CaZn2SiGe (space group Cmcm, #63); PET-MAD-S 1.6 (machine-learned potential) (remark: doubtful: the cell and its end members may not have kept one structure); energy of mixing ΔE_mix (reference states: CaZn2Si2 and CaZn2Ge2, both in space group I4/mmm) 3.986 meV per atom